Simulation summary

1. Mg2CdO3 (P-3m1), +0.8% biaxial strain in the (10-10) plane: DFT (LDA) calculated band gap 2.09 eV
2. Ga7P5Sb2 (R3m), using the In7P5Sb2 cell parameters: HSEsol calculated band gap 0.00 eV
3. CuAu-type InCuS2, using the YCuS2 cell parameters: optB88-vdW calculated band gap 0.00 eV [measured: unstrained InCuS2 (chalcopyrite, I-42d): band gap 1.55 eV (direct)]
4. CaZn2SSe2 (I-4m2): DD-r²SCANH calculated band gap 3.12 eV
5. MoNi (Pmma), +6.75% shear strain between [001] and [100]: revTPSS calculated band gap 0.00 eV
6. Ti2Pt2SnSi (P-4m2), using the Ti2Pt2GeSi cell parameters: vdW-DF-C09 calculated band gap 0.91 eV
7. zinc selenide (R3m): DFT (LDA) calculated band gap 1.06 eV [measured: ZnSe (F-43m): band gap 2.8 eV (bulk)]
8. InHCl (I4/mmm): HISS calculated band gap 3.76 eV
9. Pt2NiAl3 (R3m): hybrid DFT (HSE06) calculated band gap 0.00 eV
10. ZrMoC2 (P63/mmc): HSE12+SOC calculated band gap 0.00 eV
11. Cs2PdSe2 (Immm), using the Cs2PdS2 cell parameters: hybrid DFT (HSE06) calculated band gap 1.89 eV
12. CdGaBiTe2Se2 (C2): hybrid DFT (HSE06) calculated band gap 0.00 eV
13. Mg2Sc2MoWO8 (C2/m), +1.5% uniaxial strain along [010], other dimensions held: hybrid DFT (HSE06) (remark: not the ground state) calculated band gap 1.83 eV
14. AlB2N3 (Imm2), +2% biaxial strain parallel to (010), zero out-of-plane strain: LAK calculated band gap 4.25 eV
15. TaTe2H (R3m): SOGGA11-X calculated band gap 3.34 eV
16. GdNiAs (P63/mmc): PBEsol+U calculated band gap 0.00 eV
17. ScGe2NbO6 (Amm2): evGW0@r²SCAN calculated band gap 4.79 eV
18. beta-Ga2Se3 (Cc): DFT (LDA) calculated band gap 0.88 eV [measured: band gap 2.04 eV (β, 77 K, indirect, electroabsorption)]
19. ZrZnGa2 (P4/mmm): DFT (LDA) calculated band gap 0.00 eV
20. TiW2 (Fd-3m): BLYP calculated band gap 0.00 eV
21. TiV2CN2 (P-3m1): hybrid DFT (HSE06) calculated band gap 0.00 eV
22. zinc-blende GaN (F-43m), -3% uniaxial strain along [111]: hybrid DFT (HSE06) calculated band gap 2.96 eV [measured: unstrained GaN (cubic, F-43m): band gap 3.23 eV (300 K)]
23. LiYSSe (R3m): hybrid DFT (HSE06) calculated band gap 2.65 eV
24. V4Co4SiGe3 (P-43m): DFT (PBEsol) calculated band gap 0.61 eV